Simulation summary

Calculations on FePt2Ni9 (space group Cmmm) (+4.5% biaxial strain in the (001) plane, other dimensions held) with DFT-PBE yield an average nearest-neighbor distance of 2.589 Å, a minimum distance from Fe to its nearest neighbors of 2.558 Å and a longest Fe–X distance (X = first-shell neighbor) of 2.680 Å.
Calculations on Nb<sub>2</sub>SiC (space group P4/mmm) (+2% (001) biaxial strain, out-of-plane dimension fixed) with DFT-PBE yield an average nearest-neighbor distance of 2.424 Å, a minimum distance from Nb to its nearest neighbors of 2.424 Å and a longest Nb–X distance (X = first-shell neighbor) of 2.467 Å.
Calculations on GeSi<sub>2</sub>C<sub>2</sub>Sn (space group Cm) (-3% [001] uniaxial strain, lateral dimensions fixed) with DFT-PBEsol yield an average nearest-neighbor distance of 2.000 Å, a minimum distance from Si to its nearest neighbors of 1.871 Å and a longest Si–X distance (X = first-shell neighbor) of 1.978 Å.
With DFT-r2SCAN, we obtain for Mg3HgS2Se2 (space group Cm) (on the lattice of Cd3HgS2Se2) an average nearest-neighbor distance of 2.582 Å and an average Mg-site bond length (4 nearest neighbors) of 2.585 Å.
With rev-vdW-DF2, we obtain for ordered SnSe<sub>0.5</sub>Te<sub>1.5</sub> (space group P3m1) (constrained to the Mo<sub>2</sub>SeTe<sub>3</sub> lattice) an average nearest-neighbor distance of 2.956 Å and an average Sn-site bond length (6 nearest neighbors) of 2.990 Å.
With DFT-PBEsol, we obtain for AlP (space group F-43m) (constrained to the AlAs lattice) an average nearest-neighbor distance of 2.460 Å and an average P-site bond length (4 nearest neighbors) of 2.460 Å.
With DFT-PBE, we obtain for PbLi2Sn (space group Fm-3m) (+1.5% shear strain between [110] and [001]) an average nearest-neighbor distance of 3.017 Å, a minimum distance from Li to its nearest neighbors of 3.016 Å and a longest Li–X distance (X = first-shell neighbor) of 3.065 Å.
Calculations on CdMn<sub>2</sub>O<sub>4</sub> (space group I4<sub>1</sub>/a) (constrained to the MgMn<sub>2</sub>O<sub>4</sub> lattice) with DFT-r2SCAN yield an average nearest-neighbor distance of 1.908 Å and an average Cd-site bond length (4 nearest neighbors) of 2.086 Å.